Simulation summary

With HSE06 hybrid DFT, we obtain for orthorhombic Li₂Na₂KRb₃Te₄ (No. 42) a mean electron mass of 0.24 m_e.
With rev-vdW-DF2, we obtain for monoclinic BiSbSSe₂ (No. 8) a mean electron mass of 0.20 m_e.
With HSE12, we obtain for hexagonal MoTe₂ (No. 187) (remark: doubtful) a mean electron mass of 0.55 m_e.
Calculations on rhombohedral SnS₂ (No. 166) with PBEsol+D3(BJ) yield a mean electron mass of 0.55 m_e.
Calculations on monoclinic Tl₂MgSiTe₂Se₂ (No. 5) with TASK yield a mean electron mass of 0.38 m_e.
Calculations on AgHg2AlTe4 (I-42m) with mTASK yield a mean electron mass of 0.09 m_e.
Calculations on monoclinic Te₂BiAsCl₂ (No. 8) with rVV10 yield a mean electron mass of 0.24 m_e.
Calculations on orthorhombic BeRbF₃ (No. 19) with r2SCAN meta-GGA yield a mean electron mass of 0.57 m_e.